MgZrFe4 [F-43m]
functional: r2SCAN
energy of formation: -0.04 eV per atom